Simulation summary

Compound	Symmetry	System	Functional	Remark	Result
RbNbF3	Pm-3m	-	DFT-PBEsol	-	DOS within ~0.2 eV of E_F 1.228 states/eV per atom
WZrSe2Te2	P3m1	-	DFT-PBE	-	DOS within ~0.2 eV of E_F 0.325 states/eV per atom
TiNbGe2Si2	C2	-	rSCAN	-	DOS within ~0.2 eV of E_F 0.276 states/eV per atom
Zr2Ga	I4/mcm	-	DFT-PBE	-	DOS within ~0.2 eV of E_F 0.929 states/eV per atom
Ag3Sb	Pmm2	+1% strain applied along the [001] axis	DFT (r2SCAN)	-	DOS within ~0.2 eV of E_F 0.274 states/eV per atom; average v_F 9.478 10⁵ m/s; strain-induced change in total energy 0.267 meV/atom; stress along the uniaxial loading direction (positive for tension) 0.392 GPa
hafnium(IV) selenide	P-3m1	in the HfS2 lattice	DFT-PBE	-	DOS within ~0.2 eV of E_F 0.121 states/eV per atom
PbBi	P4/mmm	(110) in-plane biaxial strain of -3%	DFT (LDA)	-	DOS within ~0.2 eV of E_F 0.534 states/eV per atom; average v_F 10.41 10⁵ m/s
hexagonal HfRuP	-	-	DFT-PBE	-	DOS within ~0.2 eV of E_F 0.587 states/eV per atom
Nb2Se5	P2/m	at 2 GPa	DFT-PBEsol	-	DOS within ~0.2 eV of E_F 0.610 states/eV per atom; enthalpy relative to the I4/mmm phase -289.4 meV/atom
Si5C3Ge2	Imm2	+1% strain applied along the [001] axis	DFT-PBE	-	DOS within ~0.2 eV of E_F 0.149 states/eV per atom; strain-induced change in total energy 0.536 meV/atom; stress along the uniaxial loading direction (positive for tension) 1.355 GPa
NaPt3Al	P6/mmm	+2% strain applied along the [0001] axis	revPBE	-	DOS within ~0.2 eV of E_F 0.333 states/eV per atom
Fe2Co4InSi	R-3m	(0001) in-plane biaxial strain of +1%	DFT-PBE	doubtful	DOS within ~0.2 eV of E_F 0.443 states/eV per atom; electron spin polarization in an energy window around E_F -13.96 %
LaFeSi	P4/nmm	+1% strain applied along the [110] axis	DFT (r2SCAN)	-	DOS within ~0.2 eV of E_F 0.909 states/eV per atom; strain-induced change in total energy 1.162 meV/atom; stress along the uniaxial loading direction (positive for tension) 1.867 GPa
V3Al	Pm-3n	-	DFT (LDA)	-	DOS within ~0.2 eV of E_F 1.927 states/eV per atom; largest on-site spin moment 0.000 μB
InPb	Pm-3m	-	DFT (r2SCAN)	-	DOS within ~0.2 eV of E_F 0.492 states/eV per atom; average v_F 13.37 10⁵ m/s
TiPdGe2	Pmn21	strained +2.25% in shear between [001] and [100]	DFT-PBEsol	-	DOS within ~0.2 eV of E_F 0.353 states/eV per atom; strain-induced change in total energy 0.476 meV/atom; shear stress 0.417 GPa
MoCoSi	P-62m	-	DFT (r2SCAN)	-	DOS within ~0.2 eV of E_F 0.933 states/eV per atom
PbSnSbCl	Amm2	-	DFT-PBE	-	DOS within ~0.2 eV of E_F 0.328 states/eV per atom; average v_F 6.981 10⁵ m/s
HfTaNb2C4	C2/m	(001) in-plane biaxial strain of -2%	DFT-PBEsol	-	DOS within ~0.2 eV of E_F 0.314 states/eV per atom; strain-induced change in total energy 21.38 meV/atom; average in-plane stress (tensile positive) -15.01 GPa
TiNbCo4	F-43m	-	TPSS	-	DOS within ~0.2 eV of E_F 1.393 states/eV per atom; electron spin polarization in an energy window around E_F -7.64 %; largest on-site spin moment 0.348 μB
nickel monosilicide	Pmmn	+2.4% strain applied along the [010] axis	PW91	-	DOS within ~0.2 eV of E_F 0.287 states/eV per atom; average v_F 5.689 10⁵ m/s
Li2MnCoAs2	P-4m2	+1.6% strain applied along the [100] axis	DFT-PBE	doubtful	DOS within ~0.2 eV of E_F 0.573 states/eV per atom; electron spin polarization in an energy window around E_F -10.10 %; largest on-site spin moment 2.377 μB; strain-induced change in total energy 1.012 meV/atom; stress along the uniaxial loading direction (positive for tension) 1.673 GPa
HfZrN2	P4/mmm	+2% uniaxial strain along [100]	DFT-PBEsol	-	DOS within ~0.2 eV of E_F 0.305 states/eV per atom; average v_F 10.14 10⁵ m/s; strain-induced change in total energy 4.825 meV/atom; stress along the uniaxial loading direction (positive for tension) 6.874 GPa
europium monotelluride	Fm-3m	+2% strain applied along the [111] axis	DFT-PBE	doubtful	DOS within ~0.2 eV of E_F 0.586 states/eV per atom; electron spin polarization in an energy window around E_F 83.89 %